Computed values

Q: What does r2SCAN+rVV10 give for the Ba-In compound Ba5In3 (No. 140)?
A: The magnetization M is 0.09 Bohr magnetons per atom.

Task: estimate the PBE result for tantalum molybdenum nitride (TaMoN2) (No. 194).
Answer: B_0 339 GPa

Q: What does r2SCAN give for potassium copper nickel oxide (KCuNiO3) (No. 91)?
A: The largest atom-resolved magnetic moment is 0.69 Bohr magnetons, the magnetization is 0.00 T and the FM stabilisation energy against the most favourable competing order is -10 meV per magnetic atom.

Q: What does r2SCAN+rVV10 give for Sr2PbI6 (R-3m)?
A: The ρ is 4.76 g/cm³, the signed distance to the hull of all other phases (positive above) is 12 meV per atom and the E_coh is 3.27 eV/atom.

Task: estimate the r2SCAN+rVV10 result for cadmium metavanadate (No. 64).
Answer: ρ 4.20 g/cm³ and E_coh 5.46 eV/atom
Experimentally, CdV2O6 (C2/m) has a density of 4280 kg/m³.

Task: estimate the PBEsol result for rubidium strontium hafnium oxide (Rb2SrHfO4) (No. 13) (compare: mixture).
Answer: V_PBEsol 16.77 Å³/atom and energy of formation ΔE_f (GGA-PBEsol) -2.575 eV/atom

Task: estimate the r2SCAN+U result for manganese iron vanadium oxide (MnFeVO6) (No. 4).
Answer: ρ 4.85 g/cm³ and signed distance to the hull of all other phases (positive above) 59 meV per atom

Task: estimate the r2SCAN+U result for chromium tungsten oxide (CrWO3) (No. 148).
Answer: formation energy -1.98 eV/atom

Task: estimate the PBE+U result for copper cobalt oxide (Cu2CoO3) (No. 59).
Answer: magnetization M 0.00 Bohr magnetons per atom

Q: What does r2SCAN+rVV10 give for V2C (P-3m1)?
A: The calculated bandgap is 0.00 eV.
Measurements on VC0.5 (alloy, orthorhombic, Pbcn) find a band gap of 0 eV (a metal, no gap).

Q: What does r2SCAN give for NaCaScO3 (C2/m)?
A: The B_0 is 123 GPa.

Q: What does r2SCAN+rVV10 give for calcium fluoroberyllate (No. 141)?
A: The modulus of elasticity in shear is 31 GPa and the modulus of elasticity is 82 GPa.

Q: What does r2SCAN give for sodium titanium nitride (NaTi2N3) (No. 36)?
A: The magnetization M is 0.00 Bohr magnetons per atom.

Q: What does PBEsol, from the elastic constants give for TaNbN (P31m)?
A: The compressional wave speed in the polycrystal is 6.36 km s⁻¹, the polycrystalline transverse sound velocity is 3.52 km s⁻¹ and the elastic Debye temperature is 492 K.

Q: What does PBE give for the Cr-Mn-Fe compound CrMnFe2 (No. 164) (no spin)?
A: The formation energy is 0.13 eV/atom.

Q: What does PBE give for BaIr2B2 (Fddd)?
A: The B_0 is 154 GPa.

Task: estimate the r2SCAN result for rubidium palladium fluoride (Rb2Pd3F12) (No. 81).
Answer: ρ 4.25 g/cm³, signed distance to the hull of all other phases (positive above) 111 meV per atom, E_coh 3.26 eV/atom and electronic density of states at the Fermi level N(E_F) 0.25 per eV per atom

Task: estimate the r2SCAN+rVV10 result for CaAgBi (P63/mmc).
Answer: volume 26.7 Å³/atom

Task: estimate the DD-r2SCANH result for KBBF (No. 155).
Answer: difference between the lowest direct and fundamental band gaps (E_dir − E_g) in DD-r2SCANH 0.00 eV

Q: What does r2SCAN give for Li8UP (Cmcm) (remark: the magnetic order is undecided)?
A: The magnetization M is 0.32 Bohr magnetons per atom.

Task: estimate the r2SCAN+rVV10 result for SeAtI (Cm).
Answer: magnetization M 0.00 Bohr magnetons per atom

Task: estimate the r2SCAN result for NbZn (P4/nmm).
Answer: ρ 7.88 g/cm³, E_coh 3.85 eV/atom and electronic density of states at the Fermi level N(E_F) 0.90 per eV per atom

Task: estimate the r2SCAN result for Mn2FeNbO6 (R3).
Answer: largest atom-resolved magnetic moment 4.00 Bohr magnetons, magnetization 0.53 T and FM stabilisation energy against the most favourable competing order -204 meV per magnetic atom

Q: What does r2SCAN give for lithium iron aluminum oxide (Li2FeAlO4) (No. 31)?
A: The largest atom-resolved magnetic moment is 3.71 Bohr magnetons, the magnetization is 0.00 T and the FM stabilisation energy against the most favourable competing order is -7.3 meV per magnetic atom.

Task: estimate the r2SCAN result for the Mn-Rh-Ir compound Mn2RhIr (No. 139).
Answer: calculated bandgap 0.00 eV

Q: What does a study of an altermagnet's splitting in HSE06 (with r2SCAN's k-mesh correction) give for orthorhombic manganese germanium nitride (remark: from a coarse k-mesh)?
A: The average altermagnetic spin splitting (HSE06) is 0.021 eV.

Task: estimate the r2SCAN result for magnesium aluminum chromium oxide (Mg2AlCr3O8) (No. 166).
Answer: formation energy -2.79 eV/atom

Q: What does r2SCAN give for sodium europium gold silicide (NaEuAu5Si3) (No. 99)?
A: The formation energy is -0.38 eV/atom.

Q: What does r2SCAN give for Ba2CaMoO6 (I4/m)?
A: The calculated direct band gap is 2.59 eV.

Q: What does an optimally tuned hybrid (PBE-based) give for RbTaTeO6 (Imma)?
A: The optimally tuned α_SR is 24.2 % and the second central moment of the Wannier function used in the tuning procedure is 1.12 Å².

Task: estimate the r2SCAN result for LaYO3 (P21/m).
Answer: formation energy -3.74 eV/atom

Task: estimate the r2SCAN result for potassium manganese gold oxide (K3Mn2AuO4) (No. 123).
Answer: formation energy -1.49 eV/atom